{"formula": "Ca3InO", "sg": "Pm-3m", "xc": "r²SCAN", "electron-phonon coupling constant λ": 0.382, "electrons' mean free path at 300 K [nm]": 5.295}
{"formula": "Cu7Ga", "sg": "Fm-3m", "case": "lattice fixed to that of Cu7Si", "xc": "PBEsol", "electron-phonon coupling constant λ": 0.172, "electrons' mean free path at 300 K [nm]": 25.27}